[r²SCAN] BeP2 in No. 15, Pb_P defect (site 1 of 5), 1 of 16 replaced (remark: doubtful): net spin moment of the cell = 0.111 μB, largest spin moment on one atom = 0.014 μB
[r²SCAN] ordered Cs0.5Rb0.5CaBi in No. 99, neutral V_Ca defect, periodic cell with 24 atoms: net spin moment of the cell = 2 μB, largest spin moment on one atom = 0.285 μB
[GGA-PBEsol] rutile SnO2 in No. 136, As_O defect, dopant: As, 6.25%: net spin moment of the cell = 0.926 μB, largest spin moment on one atom = 0.333 μB
[HSE] ordered In0.625Al0.375P0.375As0.625 in No. 6, neutral V_P defect (next to 1 Al and 3 In), periodic cell with 32 atoms (remark: doubtful): net spin moment of the cell = 0.000 μB, largest spin moment on one atom = 0.000 μB
[GGA-PBEsol] IrKCs2Br6 in No. 225, Pd_Ir defect, 1 of 4 replaced: net spin moment of the cell = 1 μB, largest spin moment on one atom = 0.462 μB
[GGA-PBEsol] WAlO4 in C2/m, Mg substituting for W, 25% Mg (remark: doubtful): net spin moment of the cell = 0.491 μB, largest spin moment on one atom = 0.104 μB
[r²SCAN] trigonal NbLiO3, Re_Nb defect, 1 of 8 replaced: net spin moment of the cell = 2 μB
[r2SCAN+SOC] YbK2CsP2O8 in No. 164, N_O defect (site 1 of 2), 1 of 16 replaced (remark: 4f levels left out; 4f moments left out): net spin moment of the cell = 1.001 μB, largest spin moment on one atom = 0.566 μB, largest orbital moment on one atom, in size = 0.037 μB
[BEEF-vdW] Cu3Nb2O8 in P-1, No. 2, B replacing Cu (site 1 of 2), 1 in every 6 substituted (remark: not the ground state): net spin moment of the cell = 4 μB, largest spin moment on one atom = 0.576 μB
[GGA-PBEsol] Co8MoTaTi2 in No. 25, Zr_Ti defect (next to 12 Co, 2 Ta and 2 Ti), 1 of 4 replaced (remark: doubtful): net spin moment of the cell = 5.008 μB
[HISS] CeC3O6H3 in No. 160, neutral Li_i defect, periodic cell with 26 atoms: net spin moment of the cell = 3 μB, largest spin moment on one atom = 0.976 μB
[GGA-PBEsol] ordered In1.5Ga0.5O3 in No. 148, Mg_Ga defect (site 1 of 2), 1 of 4 replaced: net spin moment of the cell = 1 μB, largest spin moment on one atom = 0.056 μB
[r²SCAN] CdCu2SiS2Se2 in No. 42, Sb_Se defect, 1 of 8 replaced: net spin moment of the cell = 1 μB, largest spin moment on one atom = 0.181 μB
[HSE] Mn3Se4Te2 in No. 156, neutral Te_Se defect (site 1 of 4), periodic cell with 36 atoms (remark: doubtful: the k-mesh, or the interpolation on it, may be too coarse): net spin moment of the cell = 37.11 μB
[MS-B86bl] YSeF in P4/nmm, neutral Se vacancy, 24-atom cell: net spin moment of the cell = 0.075 μB, largest spin moment on one atom = 0.007 μB
[N12] RhRb4O5 in No. 79, F_O defect (site 1 of 2), 1 of 15 replaced: net spin moment of the cell = 7.999 μB, largest spin moment on one atom = 1.242 μB
[HSE] CsNaTlBi in R3m, neutral Tl interstitial, 32-atom cell (remark: doubtful): net spin moment of the cell = 0.993 μB
[GGA-PBEsol] ZnMnF4 in No. 30, neutral Mn_i defect, periodic cell with 24 atoms (remark: not the ground state): net spin moment of the cell = 25 μB, largest spin moment on one atom = 4.315 μB
[GGA-PBEsol] MnSb2Te4 in P-1, Cu substituting for Mn (site 2 of 2), 1 in 4 (remark: not the ground state): net spin moment of the cell = 14 μB, largest spin moment on one atom = 4.080 μB
[SCAN0] 2H-VSe2 in P63/mmc, neutral H interstitial, 24-atom cell: net spin moment of the cell = 7 μB, largest spin moment on one atom = 1.417 μB
[r²SCAN] Sc5Cu5O13 in P1, Y substituting for Sc (site 3 of 5), 10% Y: net spin moment of the cell = 4 μB, largest spin moment on one atom = 0.595 μB
[r2SCAN+D3(BJ)] Zn4Hg2SeTe5 in No. 156, neutral V_Te defect (site 3 of 5), periodic cell with 36 atoms (remark: doubtful: the cell, or its vacuum, may be too small for this result): net spin moment of the cell = 0.222 μB, largest spin moment on one atom = 0.044 μB
[AM05] Zn4Cd3O7 in No. 160, neutral V_Cd defect (site 2 of 3), periodic cell with 42 atoms (remark: doubtful: the moment doesn't fit the electron count, so bands are partly filled on this k-mesh): net spin moment of the cell = 1.834 μB, largest spin moment on one atom = 0.454 μB
[GGA-PBEsol] chalcopyrite CuBSe2 in No. 122, Cr_B defect, 1 of 10 replaced: net spin moment of the cell = 3 μB, largest spin moment on one atom = 2.827 μB